Simulation summary

amorphous Ga2O3, Ga atom (bonded to 5 O; 3.39 Å from the defect) at interstitial H (charge -1; as H on metal; nearest metals Ga at 1.5 Å, Ga at 2.6 Å, Ga at 2.6 Å, Ga at 2.7 Å and Ga at 3.4 Å) by r²SCAN (remark: not checked against measurements; a learned potential made the glass; usually not the lowest form at this charge; without the cell's charged background, about 0.2 eV higher per unit of positive charge; with the core hole its sign may differ) => Ga 1s XPS binding energy shift (initial-state approximation) referenced to the mean of all Ga sites in the defect-free film -0.34 eV, Ga 1s binding energy shift in the initial-state approximation, relative to the same atom without the defect -0.06 eV
indium gallium zinc oxide (space group R3m), Au substitutional on In, ordered structure, neutral defects, concentration 1 × 10²⁰ cm⁻³, directionally averaged by r²SCAN + T-matrix and Boltzmann transport (remark: this method missed its lab check; the real, disordered material conducts heat much less well) => phonon thermal conductivity at 300 K with the defect's mass mismatch but unchanged force constants 21.6 W/m·K, κ_lat at 300 K with the defect modeled as a pure force-constant perturbation 21.7 W/m·K
polar orthorhombic Hf₀.₅Zr₀.₅O₂(001) thin film (space group Pca2_1) with silicon-terminated CoSi₂(001) top and bottom electrodes shorted together, 8 cation planes thick, ordered alloy, fluorite-type CoSi2 strained to fit the film, abrupt single-domain model, polarization counted from cubic fluorite, with 1/2 F added for each outermost cation at its top interface, at the top electrode by PBEsol on r²SCAN+rVV10 geometries (remark: the same calculation in r2SCAN+rVV10 missed its lab check; the electrode is strained by up to 5.1%; an electrode reconstructed; includes any change in the interface's bonding) => n-type SBH difference between polarization states (away from minus toward the electrode) 0.00 eV
gas-phase ligand exchange Ni(CH2CHCH2)Cp + SiF4 → NiCpF + SiF3CH2CHCH2 by r²SCAN-D4//ωB97X-D3(BJ) (remark: not checked against measurements; spin-contaminated) => H(TS) − ΣH(isolated starting reactants) at 298 K for step 1 of 2 on the singlet path 127.7 kJ/mol
α-alumina (space group R-3c), Ge substitutional on Al adjacent to an Al vacancy, most stable configuration of each charge state by r²SCAN (remark: not checked against measurements) => relaxation volume (charge state -1, electron reservoir at the VBM) 3.7 Å³, charge-state -1 relaxation volume, Fermi level pinned to the conduction band edge -4.3 Å³
atomic H adsorbed on Ni/Si-terminated NiSi(111) precovered with 1.9 dmap per nm², 1.54 nm² cell, dmap: 1-dimethylamino-2-propoxide by rev-vdW-DF2 (remark: this method missed its lab check on clean surfaces; the layer rearranges into a lower form than its reference; the clean surface's cell may differ in width) => change in adsorbate binding energy from the clean surface (positive = weakened, negative = strengthened) 0.00 eV
Al₂O₃/GaN(0001) stack, N atom (bonded to 3 Ga at 1.84 Å; 2.1 Å from the defect's centre; 6.1 Å into the GaN from the interface at the N face (000-1) of GaN) at a Ga vacancy (charge -3; 6.1 Å into the GaN from the interface at the Ga face (0001) of GaN) in a stack by HSE06 ΔSCF (remark: atoms' shifts narrowly missed their lab check; one small model of the interface; the glass has partly ordered) => N 1s core-level shift relative to the same atom in the defect-free structure -2.60 eV
an As vacancy near the interface of pseudomorphic In0.5Al0.5As on In0.5Ga0.5As(001), 6.6 Å into the In0.5Ga0.5As from interface 1, at a site bonded to 2 Ga + 2 In by HSE (remark: one site in one model; this method missed its lab check) => effective electron correlation energy, U_eff, of the defect in charge state +2 -0.58 eV, effective electron correlation energy, U_eff, of the defect in charge state +1 1.35 eV